First-principles data

| Formula | Space group | Case | Method | Remark | Result |
|---|---|---|---|---|---|
| SiSn | P63mc | - | DFT (r2SCAN) | - | volume 27.2 A^3/atom |
| CaAgSeBr | R-3m | - | rVV10 | - | electron effective mass 0.28 m_e |
| NiV | Pm-3m | at the lattice parameters of MoV | vdW-DF2 | - | computed energy band gap 0.00 eV |
| Ag2CdHfSe2Te2 | Fmm2 | - | DFT (PBEsol) | - | formation enthalpy -0.39 eV atom⁻¹ |
| Be2PbS3 | P-3m1 | - | DFT (PBEsol) | - | computed energy band gap 0.00 eV |
| Ti2Cu3 | C2/m | - | DFT (r2SCAN) | - | electronic DOS in a window of about ±0.2 eV centered on the Fermi energy 0.635 states/eV per atom |
| Sr2LaNi | P4mm | - | r²SCAN+rVV10 | - | electronic DOS in a window of about ±0.2 eV centered on the Fermi energy 0.987 states/eV per atom; mean Fermi speed 2.593 10⁵ m/s |
| Cd2HgSe2Te | Cm | - | Stillinger-Weber (force field) | - | bulk modulus B0 49 GPa |
| Sn2Ge3S2Se3 | R3m | at 1 GPa | DFT (r2SCAN) | - | volume 23.7 A^3/atom |
| NiInSn | Ima2 | - | DFT (r2SCAN) | - | volume 18.5 A^3/atom |
| HgZn4Te5 | R3m | 2 GPa | PET-OMat-S (machine-learned potential) | - | volume 29.6 A^3/atom |
| ZnBeSe2 | I-42d | - | r²SCAN+D3(BJ)-ATM | - | computed energy band gap 3.14 eV |
| CrLi8 | I4/mmm | - | HSEsol | - | magnetization M 0.57 μ_B/atom |
| PdBi2 | Cmce | - | DFT (r2SCAN) | - | electronic DOS in a window of about ±0.2 eV centered on the Fermi energy 0.448 states/eV per atom |
| Pt2AgGa | Fmmm | - | DFT-LDA | - | electronic DOS in a window of about ±0.4 eV centered on the Fermi energy 0.267 states/eV per atom |
| Ag2Al2SO3 | Pc | - | MACE-MPA-0 (machine-learned potential) | - | volume 15.0 A^3/atom |
| Zn5S4Te | I-4m2 | - | PET-OMAD-S (machine-learned potential) | - | bulk modulus B0 69 GPa |
| NbV2Zn3 | C2/m | - | DFT (PBEsol) | - | electronic DOS in a window of about ±0.2 eV centered on the Fermi energy 0.829 states/eV per atom; Hill-averaged shear modulus GH 56.49 GPa; isotropic Young's modulus in the Voigt–Reuss–Hill (VRH) scheme 151.5 GPa; Poisson's ratio (Voigt–Reuss–Hill average) 0.341; vL (polycrystal) 5.487 km s⁻¹; shear sound speed (polycrystalline) 2.694 km s⁻¹ |
| Ta2FeMo2Ni | C2/m | - | DFT (PBEsol) | - | bulk modulus B0 253 GPa |
| Ca2In3Sn | Cm | - | AM05 | doubtful: it includes the strain energy of another functional's geometry | formation enthalpy -0.43 eV atom⁻¹ |
| Ga2Al4PNAs4 | Cm | applied [001]–[010] shear of +1.5% | PET-MAD-S 1.6 (machine-learned potential) | without LO-TO splitting | maximum zone-center phonon frequency (no LO-TO splitting) 593 cm⁻¹ |
| NaBrF2 | P63/mmc | - | PET-MAD-S 1.6 (machine-learned potential) | without LO-TO splitting | maximum zone-center phonon frequency (no LO-TO splitting) 506 cm⁻¹ |
| Cs2NaInBr3Cl3 | Fmm2 | - | r²SCAN+D3(BJ) | - | volume 31.5 A^3/atom |
| BaCdH2O2At2 | Cm | - | DFT (r2SCAN) | - | formation enthalpy -1.53 eV atom⁻¹ |
| La3Y3InGa2Ge3 | C2 | -1.5% equibiaxial strain in (001) | hybrid DFT (HSE06) | - | electronic DOS in a window of about ±0.4 eV centered on the Fermi energy 0.556 states/eV per atom; E_strain 5.681 meV atom⁻¹; mean in-plane stress σ∥ (positive = tensile) -2.408 GPa |
| SnAs4Se7 | P-3m1 | - | HISS | - | computed direct gap Eg,dir 0.711 eV |
| Cs3VO2S2 | Imm2 | - | EV93 | - | computed direct gap Eg,dir 2.571 eV |
| AlPO3Se | P1 | - | r²SCAN+rVV10 | doubtful | directional harmonic mean hole mass ⟨1/mh*⟩⁻¹ 2.513 m_e |
| Cs2SCl6 | Fm-3m | - | DFT (PBEsol) | - | total (electronic + ionic) dielectric constant 7.6 |
| Sc4MoAl3 | I4/mmm | - | PET-OMat-S (machine-learned potential) | - | Hill-averaged shear modulus GH 41.26 GPa; isotropic Young's modulus in the Voigt–Reuss–Hill (VRH) scheme 106.0 GPa; C11 159.4 GPa; C12 14.93 GPa; C13 72.31 GPa; C33 102.0 GPa |
| ZnGa2S2Te2 | P1 | - | PET-MAD-S 1.6+D3(BJ) (machine-learned potential) | - | Hill-averaged shear modulus GH 25.92 GPa; isotropic Young's modulus in the Voigt–Reuss–Hill (VRH) scheme 64.72 GPa; Poisson's ratio (Voigt–Reuss–Hill average) 0.248; vL (polycrystal) 3.962 km s⁻¹; shear sound speed (polycrystalline) 2.292 km s⁻¹; θD^el 258.4 K |
| PbCd3S4 | Cm | - | PET-OMAD-S (machine-learned potential) | - | formation enthalpy -0.54 eV atom⁻¹ |